Computed values

Crystal  System  Functional  Unit-cell parameter a [angstrom]  c-axis length [angstrom]  avg. dopant–NN distance (3 neighbors) [angstrom]  Relative change in volume per atom [%]
CdI2-type HfSe2  selenium-site phosphorus, 1/18 substitution  PBE+D3(BJ)  3.702  6.070  2.525  -2.007